First-principles data

At the r2SCAN+rVV10 level, GeF4 (germanium tetrafluoride) (space group I-43m, No. 217) shows an average QTAIM charge of Ge of 2.75 e and an average QTAIM charge of F of -0.69 e. According to r2SCAN, Pb9K4 (space group P21/m, No. 11) has an average QTAIM charge of K of 0.77 e and an average QTAIM charge of Pb of -0.34 e. According to r2SCAN+rVV10, HfLi2I6 (space group R-3, No. 148) has an average QTAIM charge of Li of 0.90 e, an average QTAIM charge of Hf of 2.10 e and an average QTAIM charge of I of -0.65 e. At the r2SCAN level, SnYLa (space group I4/mmm, No. 139) shows an average QTAIM charge of La of 1.28 e, an average QTAIM charge of Y of 0.95 e and an average QTAIM charge of Sn of -2.23 e. According to r2SCAN, Sn2Ir2La (space group P21/m, No. 11) has an average QTAIM charge of La of 1.64 e, an average QTAIM charge of Ir of -1.29 e and an average QTAIM charge of Sn of 0.47 e. According to r2SCAN, BaMg4Sn8 (space group I4/mmm) has an average QTAIM charge of Ba of 1.21 e, an average QTAIM charge of Mg of 1.43 e and an average QTAIM charge of Sn of -0.87 e. At the r2SCAN level, Ba5B4TeO14 (space group P4/mnc) shows an average QTAIM charge of Ba of 1.64 e, an average QTAIM charge of B of 2.40 e, an average QTAIM charge of Te of 3.40 e and an average QTAIM charge of O of -1.51 e. According to r2SCAN+rVV10, C16H14O4 (space group Cc, No. 9) has an average QTAIM charge of C of 0.23 e, an average QTAIM charge of H of 0.07 e and an average QTAIM charge of O of -1.18 e. At the r2SCAN level, Ni3Ge2 (space group Pnma, No. 62) shows an average QTAIM charge of Ni of -0.12 e and an average QTAIM charge of Ge of 0.19 e. According to r2SCAN, PdNi3TiHf2As4 (space group Pm, No. 6) has an average QTAIM charge of Hf of 1.67 e, an average QTAIM charge of Ti of 1.43 e, an average QTAIM charge of Ni of -0.17 e, an average QTAIM charge of Pd of -0.62 e and an average QTAIM charge of As of -0.91 e. According to r2SCAN, Ga2FeTi (space group P4/mmm, No. 123) has an average QTAIM charge of Ti of 1.22 e, an average QTAIM charge of Fe of -0.14 e and an average QTAIM charge of Ga of -0.54 e. According to r2SCAN, CsSc3(SeO3)2F6 (space group P-3m1) has an average QTAIM charge of Cs of 0.92 e, an average QTAIM charge of Sc of 2.23 e, an average QTAIM charge of Se of 2.10 e, an average QTAIM charge of O of -1.18 e and an average QTAIM charge of F of -0.79 e. According to r2SCAN, NiCuSe2 (space group P-1, No. 2) has an average QTAIM charge of Cu of 0.47 e, an average QTAIM charge of Ni of 0.43 e and an average QTAIM charge of Se of -0.45 e. According to r2SCAN, Ag3CaF6 (space group Cmmm, No. 65) has an average QTAIM charge of Ag of 0.92 e, an average QTAIM charge of Ca of 1.70 e and an average QTAIM charge of F of -0.74 e. At the r2SCAN level, Ni5Sc6Ge (space group Cmmm, No. 65) shows an average QTAIM charge of Sc of 1.49 e, an average QTAIM charge of Ni of -1.46 e and an average QTAIM charge of Ge of -1.63 e. According to r2SCAN, Ni5Pt6 (space group P1) has an average QTAIM charge of Ni of 0.40 e and an average QTAIM charge of Pt of -0.33 e. According to r2SCAN, Bi3Sc5 (space group P63/mcm, No. 193) has an average QTAIM charge of Sc of 1.22 e and an average QTAIM charge of Bi of -2.04 e. At the r2SCAN+rVV10 level, KH2SeI (space group Pmma, No. 51) shows an average QTAIM charge of K of 0.84 e, an average QTAIM charge of H of -0.04 e, an average QTAIM charge of Se of 0.00 e and an average QTAIM charge of I of -0.76 e. According to r2SCAN, Ca2SbO2Se2 (space group C2/m) has an average QTAIM charge of Ca of 1.56 e, an average QTAIM charge of Sb of 1.66 e, an average QTAIM charge of O of -1.38 e and an average QTAIM charge of Se of -1.01 e. According to r2SCAN+rVV10, C24H12Cl4FeO10S8 (space group C2/m, No. 12) has an average QTAIM charge of Fe of 1.82 e, an average QTAIM charge of H of 0.35 e, an average QTAIM charge of C of 0.19 e, an average QTAIM charge of O of -1.22 e, an average QTAIM charge of S of 0.34 e and an average QTAIM charge of Cl of -0.25 e. According to r2SCAN+rVV10, C16H36I8N4O4Pb3 (space group P-1, No. 2) has an average QTAIM charge of N of -1.21 e, an average QTAIM charge of H of 0.09 e, an average QTAIM charge of Pb of 1.04 e, an average QTAIM charge of C of 0.48 e, an average QTAIM charge of O of -1.20 e and an average QTAIM charge of I of -0.57 e. At the r2SCAN level, Sc8AsSe3S4 (space group R-3m, No. 166) shows an average QTAIM charge of Sc of 1.62 e, an average QTAIM charge of As of -1.81 e, an average QTAIM charge of Se of -1.45 e and an average QTAIM charge of S of -1.69 e. At the r2SCAN+rVV10 level, TaTiSe4 (space group C2/m, No. 12) shows an average QTAIM charge of Ti of 1.66 e, an average QTAIM charge of Ta of 1.80 e and an average QTAIM charge of Se of -0.87 e. According to r2SCAN, Ca2Au3Ge2 (space group C2/m) has an average QTAIM charge of Ca of 1.41 e, an average QTAIM charge of Au of -0.74 e and an average QTAIM charge of Ge of -0.30 e. According to r2SCAN, Rh4MgCa2P3 (space group P-4m2, No. 115) has an average QTAIM charge of Ca of 1.40 e, an average QTAIM charge of Mg of 1.57 e, an average QTAIM charge of Rh of -0.67 e and an average QTAIM charge of P of -0.57 e. According to r2SCAN+U, Fe2(SeO3)3 (ferric selenite) (space group P63/m, No. 176) has an average QTAIM charge of Fe of 2.00 e, an average QTAIM charge of Se of 2.13 e and an average QTAIM charge of O of -1.15 e. At the r2SCAN+rVV10 level, RbCs2BAs2 (space group C2/c, No. 15) shows an average QTAIM charge of Cs of 0.72 e, an average QTAIM charge of Rb of 0.78 e, an average QTAIM charge of B of -0.28 e and an average QTAIM charge of As of -0.98 e. At the r2SCAN level, Ir3SrBa4O12 (space group C2/m, No. 12) shows an average QTAIM charge of Ba of 1.63 e, an average QTAIM charge of Sr of 1.58 e, an average QTAIM charge of Ir of 1.83 e and an average QTAIM charge of O of -1.13 e. At the r2SCAN+rVV10 level, FrCm2Cl8 (space group Cmmm, No. 65) shows an average QTAIM charge of Fr of 0.90 e, a mean net Bader charge per curium atom of 2.07 e and an average QTAIM charge of Cl of -0.63 e. At the r2SCAN level, HfCdBi2O6 (space group R3, No. 146) shows an average QTAIM charge of Bi of 1.93 e, an average QTAIM charge of Cd of 1.32 e, an average QTAIM charge of Hf of 2.65 e and an average QTAIM charge of O of -1.31 e. At the r2SCAN level, U3PtCs2O12 (space group R-3m, No. 166) shows an average QTAIM charge of Cs of 0.92 e, an average QTAIM charge of Pt of 1.80 e, an average QTAIM charge of U of 3.02 e and an average QTAIM charge of O of -1.06 e. According to r2SCAN, SnNi6Y12 (space group Im-3, No. 204) has an average QTAIM charge of Y of 1.26 e, an average QTAIM charge of Ni of -1.88 e and an average QTAIM charge of Sn of -2.43 e.